Computed values

Compound; Symmetry; Case; Method; Remark; Result
LaHCl2; R3m; neutral lanthanum interstitial, 28-site supercell; r2SCAN+D3(BJ); doubtful; maximum spin magnetic moment on a single atom 0.463 μ_B
K2NiCl4; I4/mmm; -; HSE; -; maximum spin magnetic moment on a single atom 1.746 μ_B
Nb2FeGa3; P6_3/mmc; (10-10) facet, 8.7 Å thick layer; r²SCAN; doubtful; maximum spin magnetic moment on a single atom 2.115 μ_B
Rb2CuCl2Br2; P2_1/c; -; Hartree-Fock; doubtful; maximum spin magnetic moment on a single atom 0.936 μ_B
melilite-type Ba2CuGe2O7; -; (100) facet, 12.7 Å thick layer; HSE; -; maximum spin magnetic moment on a single atom 0.781 μ_B
CrCoP; Pnma; -; HSE; -; maximum spin magnetic moment on a single atom 3.046 μ_B
Cs5Br3I2; C2/m; selenium-for-iodine substitution, 1/6 substitution; HSE; doubtful; maximum spin magnetic moment on a single atom 0.898 μ_B
GdOCl; P4/nmm; -; LDA; -; maximum spin magnetic moment on a single atom 6.856 μ_B
Mn4Al13Si4; I-4m2; -; r2SCAN+rVV10; doubtful: the run may have ended in a false, metastable or unconverged electronic or spin state; maximum spin magnetic moment on a single atom 0.698 μ_B
CsH2N; P1; neutral cesium vacancy defect, 52-site supercell; HSE; doubtful: the result may have an error that comes from the set-up or the analysis; maximum spin magnetic moment on a single atom 0.091 μ_B
TiCrC; P-62m; -; HSE; doubtful; maximum spin magnetic moment on a single atom 1.909 μ_B
VOBr2; Immm; sheet, 2 layers; r2SCAN+D3(BJ); -; maximum spin magnetic moment on a single atom 0.906 μ_B
Pb2FeBiO6; C2/m; (010) surface, 8.5 Å film; r²SCAN; not the ground state; maximum spin magnetic moment on a single atom 3.985 μ_B
Mn2FePdNi2; P4mm; (110) facet, 7.7 Å thick layer; HSE; -; maximum spin magnetic moment on a single atom 4.407 μ_B
PbMn2Br6; C2/m; atomically thin sheet, 2-layer-thick film; PBEsol+U+SOC; -; "maximum spin magnetic moment on a single atom 4.606 μ_B; maximum absolute site-resolved orbital moment m_orb 0.007 μ_B"
MnFe2F8; I-42m; (101) facet, 13.0 Å thick layer; LDA+U; not the ground state; maximum spin magnetic moment on a single atom 4.600 μ_B
SrV3O7; Pmmn; -; r2SCAN+rVV10; -; maximum spin magnetic moment on a single atom 0.779 μ_B
FeGeO3 clinopyroxene; C2/c; (110) facet, 13.0 Å thick layer; HSE; -; maximum spin magnetic moment on a single atom 3.607 μ_B
TlCdCrCl6; P312; (11-20) facet, 9.7 Å thick layer; GGA-PBEsol; -; maximum spin magnetic moment on a single atom 2.719 μ_B
Cu2WO4; P-1; Be substituting for Cu (site 1 of 5), 1 in 8; DD-r2SCANH; doubtful: the result may have an error that comes from the set-up or the analysis; maximum spin magnetic moment on a single atom 0.405 μ_B
SmNi2Ge2; I4/mmm; (100) surface, 4.1 Å film; GGA-PBEsol; doubtful: the result may have an error that comes from the set-up or the analysis; maximum spin magnetic moment on a single atom 5.561 μ_B
wolframite-type GaTaO4; -; selenium-for-gallium substitution, 1/4 substitution; GGA-PBEsol; doubtful: differences from other cells or methods may come from unequal k-meshes, smearings or other settings; maximum spin magnetic moment on a single atom 0.251 μ_B
cubic RbMnF3; -; -; GGA-PBEsol; not the ground state; "maximum spin magnetic moment on a single atom 4.565 μ_B; magnetocrystalline anisotropy energy (MAE, easy axis positive) 0.000 meV/atom; MCA energy density (+ easy axis, − easy plane) 0.000 MJ/m³; mL (most magnetic element) 0.000 μ_B"
LiRaFeF6; P312; (11-20) facet, 10.6 Å thick layer; GGA-PBEsol; -; maximum spin magnetic moment on a single atom 4.031 μ_B
K2MnI5; I4mm; (100) facet, 4.2 Å thick layer; HISS; -; maximum spin magnetic moment on a single atom 4.430 μ_B
Fe2HfF8; I-42m; (110) facet, 3.5 Å thick layer; HSE; -; maximum spin magnetic moment on a single atom 3.570 μ_B
SrNiF4; -; (010) slab, ≈7-Å-thick layer with the outermost F substituted by Cl, indices in the ordered crystal's lattice basis; r²SCAN; -; maximum spin magnetic moment on a single atom 1.721 μ_B
CaMgCo3O8; Cm; -; HSE; -; maximum spin magnetic moment on a single atom 0.928 μ_B
Y15RuO24; R-3; -; r²SCAN; -; maximum spin magnetic moment on a single atom 0.745 μ_B
RbLaW2O8; C2/m; chlorine-for-oxygen substitution (site 4 of 5), 1/16 substitution; r²SCAN; doubtful: two programs disagree under PBEsol; maximum spin magnetic moment on a single atom 0.371 μ_B
zincblende SiGe; -; sodium-for-silicon substitution, 1/27 substitution; HSE; -; maximum spin magnetic moment on a single atom 0.117 μ_B
MgMoF6; C2/m; -; vdW-DF-C09; -; maximum spin magnetic moment on a single atom 1.585 μ_B